compound; symmetry; system; method; remark; surface energy γ [J/m²]
cubic Sc4Pd3In; Im-3m; (211)-oriented surface; DFT (r2SCAN); -; 1.25
monoclinic LiYb2Cl5; C2/c; (310)-oriented surface; r²SCAN+rVV10; perhaps lowered by a distortion; 0.52
Ba24MnZr5O36; P-3; (01-11) surface; DFT (r2SCAN); -; 0.80
orthorhombic HfMoAl; Cmcm; (010)-oriented surface; DFT (r2SCAN); -; 2.13
orthorhombic Ti3Ru; Immm; (011)-oriented surface; DFT-LDA; -; 2.46
chalcopyrite LGSe; -; (101)-oriented surface; r²SCAN+rVV10; -; 0.60
brownmillerite-type Ca2MnAlO5; -; (101)-oriented surface; DFT (r2SCAN); -; 1.44
triclinic RbSeS4; P-1; (011)-oriented surface; r²SCAN+rVV10; -; 0.22
orthorhombic V20RuSi4C7; Cmm2; (100)-oriented surface; DFT (r2SCAN); -; 2.68
tetragonal MoRh6Sn; P4/mmm; (112)-oriented surface; DFT (r2SCAN); -; 2.09
Sr3As4; Fdd2; (100) surface; r²SCAN+rVV10; -; 0.69
SnGe11N16; Pm; (10-1) surface; DFT (r2SCAN); may be polar; 1.88
Ni2GaSbO6; R3; (0001) surface; DFT (r2SCAN); -; 1.15
triclinic ordered YGa1.5Al1.5B4O12; P1; (10-1)-oriented surface; DFT (r2SCAN); -; 0.95
monoclinic AuIrTe4; P2/m; (100)-oriented surface; DFT (r2SCAN); -; 0.31
monoclinic YTiNbO6; P21/c; (001)-oriented surface; DFT (r2SCAN); -; 1.14
hexagonal ScVB4; P6/mmm; (10-13)-oriented surface; DFT (r2SCAN); -; 3.06
orthorhombic La2PdCu3; Fmmm; (111)-oriented surface; DFT (r2SCAN); -; 0.96
orthorhombic Zr2Cr4Si5; Ibam; (001)-oriented surface, spin-unpolarized; DFT (r2SCAN); -; 2.09
SrCaMgTeO6; Pc; (11-2) surface; DFT (r2SCAN); -; 1.48
ScGa15Te8Se32; I-4; (100) surface; DFT (r2SCAN); -; 0.24
HfMo2; P63/mmc; (10-13) surface; DFT (r2SCAN); -; 2.96
hexagonal MgAu2Ga; P63/mmc; (10-12)-oriented surface; DFT (r2SCAN); -; 0.97
hexagonal ditantalum nitride; P-31m; (10-10)-oriented surface; DFT (r2SCAN); -; 3.00